DFT results

Q: What does HSE06 give for rhombohedral Cs2Rb2HgBi2 in R-3m (remark: doubtful)?
A: The direction-averaged hole mass mh (harmonic mean) is 1.161 m_e.

Q: What does TPSS give for LaFI2 in P63/mmc?
A: The direction-averaged hole mass mh (harmonic mean) is 0.769 m_e.

Task: estimate the SCAN+rVV10 result for Cs6P2Se5S in Cm (remark: doubtful).
Answer: direction-averaged hole mass mh (harmonic mean) 2.229 m_e

Q: What does rMS-RPBEl give for monoclinic Hf3ZrO8 in Pm?
A: The direction-averaged hole mass mh (harmonic mean) is 1.081 m_e and the median photon energy hν for optical transitions is 8.835 eV.

Task: estimate the r²SCAN+D4 result for CsHgBrI2 in P21/m (remark: doubtful).
Answer: direction-averaged hole mass mh (harmonic mean) 1.999 m_e

Q: What does r²SCAN+rVV10 give for a sheet of TiSnPtS6 in Cm (1 layer)?
A: The direction-averaged hole mass mh (harmonic mean) is 0.353 m_e.

Q: What does LDA give for 2H-SnS2?
A: The direction-averaged hole mass mh (harmonic mean) is 1.069 m_e.

Task: estimate the GLLB-SC result for monoclinic Tl2Se5 in C2/m.
Answer: direction-averaged hole mass mh (harmonic mean) 0.453 m_e

Task: estimate the HSE06 result for monoclinic Ba2CaGeTe4 in P2/m.
Answer: direction-averaged hole mass mh (harmonic mean) 0.484 m_e

Task: estimate the MGGAC result for monoclinic BaGaTaO5 in C2/c.
Answer: direction-averaged hole mass mh (harmonic mean) 2.788 m_e

Q: What does PBEsol give for Cd4ZnSeTe4 in I-4m2?
A: The direction-averaged hole mass mh (harmonic mean) is 0.144 m_e, the G_Hill is 15.72 GPa, the isotropic Young's modulus in the Voigt–Reuss–Hill (VRH) scheme is 42.22 GPa, the C11 is 70.54 GPa and the C12 is 25.84 GPa.

Q: What does PBEsol give for Al2Te5 in I4/m?
A: The direction-averaged hole mass mh (harmonic mean) is 0.389 m_e, the G_Hill is 19.41 GPa, the isotropic Young's modulus in the Voigt–Reuss–Hill (VRH) scheme is 45.12 GPa, the C11 is 48.45 GPa, the C12 is 1.02 GPa and the C13 is 9.70 GPa.

Q: What does r²SCAN+D3(BJ) give for triclinic In4Se3S in P1?
A: The direction-averaged hole mass mh (harmonic mean) is 0.341 m_e and the formation energy referenced to the C2/m phases of InSe and InS is 3.302 meV atom⁻¹.

Q: What does r²SCAN+D3(BJ) give for monoclinic WSTe in Pm?
A: The direction-averaged hole mass mh (harmonic mean) is 1.317 m_e.

Task: estimate the r²SCAN+SOC result for monoclinic Ag2CdSiS3Te in Cm.
Answer: direction-averaged hole mass mh (harmonic mean) 0.849 m_e

Q: What does r²SCAN+D3(BJ)+SOC give for monoclinic CuAlTe2 in Pm?
A: The direction-averaged hole mass mh (harmonic mean) is 0.357 m_e.